Simulation summary

Within HSE06 hybrid DFT, the interfacial B diffusion step in Si(110)/SiO₂ (model E, entry 21, path Si⁰→Si²⁺→O, r(Si-Si) = 2.37 Å, θ(Si-O-Si) = 134°, charge = +1) is found to have a formation energy E_f with respect to the atom in crystalline silicon and a host of the same charge of 0.965 eV, a ΔE of the hop of 0.858 eV and a migration energy barrier of 2.19 eV.